First-principles data

When Nb4C3S [P-6m2] is calculated with r²SCAN, the volumetric mass density is 7.27 g cm⁻³, the energy of cohesion is 7.18 eV/atom and the N(E_F) is 0.322 per eV per atom.
When LiLaO2 [P4/nmm] is calculated with r2SCAN+rVV10, the volumetric mass density is 5.70 g cm⁻³, the energy above the lowest-energy combination of other phases is 228 meV atom⁻¹ and the energy of cohesion is 5.75 eV/atom.
When CsBiTi2O6 [P4/mmm] is calculated with r2SCAN, of the electrons alone, the n_max − n_min is 0.082 and the n is 2.078.
When Bi2CdS4 [C2/m] is calculated with r2SCAN+D4, the total magnetic moment per atom is 0.00 μB/atom.
We ran r2SCAN+rVV10 on WIrGa [F-43m] and found that its formation energy is -0.22 eV/atom.
When Bi2SbSe3 [P-3m1] is calculated with r2SCAN+rVV10, the volumetric mass density is 7.27 g cm⁻³, the energy above the lowest-energy combination of other phases is 5 meV atom⁻¹, the energy of cohesion is 3.03 eV/atom and the N(E_F) is 0.04 per eV per atom.
When B2 CaPd is calculated with r2SCAN, for the best-conducting or the mean polarisation (remark: above a zero of ε1 at 0.77 eV that is too damped to count), the lowest plasmon energy ħω_p (highest-conductivity or averaged polarization) is 9.72 eV.
We ran r2SCAN+rVV10 on Hf2InN [P63/mmc] and found that its total magnetic moment per atom is 0.00 μB/atom.
When Zr2HIBr5 [Amm2] (wavelength: 633, thickness: 10) is calculated with r²SCAN, the lowest principal plasma energy is 0.08 eV, the optical transmission window width above the lowest-energy plasmon is 2.00 eV, the reflectivity R(λ = 633 nm) is 13 %, the Q_LSP (−ε′/ε″) at 633 nm is 0.00, the L* colour parameter is 44 and the color coordinate a* is 0.00.
When LiSb3O8 [P21/c] is calculated with r²SCAN, the total magnetic moment per atom is 0.00 μB/atom.
We ran r²SCAN on Na3TaO4 [C2/m] and found that its formation energy is -2.48 eV/atom.
We ran PET-OMAD, Reuss's bound at 300 K (on a structure that the potential relaxed and DFT didn't) on Nb2SnB [P63/mmc] and found that its bulk modulus in the Reuss approximation at 300 K computed with a machine-learned force field is 138 GPa.
We ran HSE06 on NaLiTiS3 [Cm] and found that its electronic band gap at the HSE06 level is 2.27 eV.
When RbCdBr3 [I4/mcm] is calculated with r2SCAN+rVV10, the total magnetic moment per atom is 0.00 μB/atom.
When La3Cu3Sb4 [I-43d] is calculated with r²SCAN, the computed band gap E_g is 0.42 eV.
We ran anisotropic Eliashberg theory in PBEsol on LaRhBi [F-43m] and found that its T_c obtained by solving the anisotropic Eliashberg equations is 14.2 K.